Computed values

Crystal  Space group  Method  Result  experiment
CuC4N2H4Cl2  C2/m, #12  r2SCANh  maximum local spin moment 0.659 μ_B  -
alpha-boron  -  r2SCAN+D4  lowest zone-centre optic mode frequency (negative when imaginary) 490.7 1/cm; ε_∞ (isotropic average) 9.026; directionally averaged long-wavelength refractive index 3.004; birefringence (n_e − n_o) -0.429  B (beta-rhombohedral, R-3m): electronic permittivity = 8.4 (polycrystal, short-wavelength side of the 21 um absorption band); B (phase not stated): refractive index = 3.4
ordered In0.6Ga0.2Al0.2P  Cm, #8  r2SCAN  hole effective mass m_h* harmonically averaged over directions 0.247 m₀  -
Mg3Sn3S4Se2  P3m1, #156  LDA  formation energy per atom -0.96 eV atom⁻¹  -